Calculated properties

Within DFT (r2SCAN), a Ge-centred dangling bond with Si₂Ge back-bonds near the SiO₂/Si₀.₅Ge₀.₅(001) interface with Si₀.₅Ge₀.₅ at its own relaxed lattice constant (0.6 angstroms inside the Si₀.₅Ge₀.₅ from interface 2) (remark: one site in one model; shallow levels aren't counted) is found to have a stable charge state q at EF = EV (Si₀.₅Ge₀.₅) of 0.00 e and a favored charge state under n-type-limit conditions, EF = EC of Si₀.₅Ge₀.₅ of -1 e.